Calculated properties

Task: estimate the DFT (PBEsol) result for LaAgMgIn₄ (space group P4/mmm, no. 123).
Answer: formation energy -0.31 eV atom⁻¹

Task: estimate the SevenNet-0 (machine-learned potential) result for Li₂IrSb (space group F-43m, no. 216).
Answer: formation energy -0.46 eV atom⁻¹

Q: What does r2SCAN+D3(BJ) give for HgGaSSe (space group R3m, no. 160)?
A: The formation energy is -0.23 eV atom⁻¹.

Q: What does SevenNet-0 (machine-learned potential) give for LaY₄Ag (space group P4/mmm, no. 123)?
A: The formation energy is -0.13 eV atom⁻¹.